DFT results

Calculations on conversion of the ring species cyclo[CH2CH2CH2CH2CH2CH2]* to cyclo[CH2CH2CH2CH2CH2CH]* with release of H* onto N/Ti-terminated TiN(100) with harmonic transition-state theory on RPBE//rev-vdW-DF2 yield a log10 of the backward rate constant in s⁻¹ (300 °C, per site at unit coverages) of 6.0 and a log10 of the reaction probability per collision from the gas (300 °C) of -22.4.